Calculated properties

* Hg3O12SrTi4 (space group Im-3, #204): DFT-r2SCAN net magnetic moment μ 0.00 μ_B/atom